Simulation summary

Within PET-OMat-S (machine-learned potential), Cd₆SSe₂Te₃ (C2/m) is found to have a volume of 25.8 Å3/atom.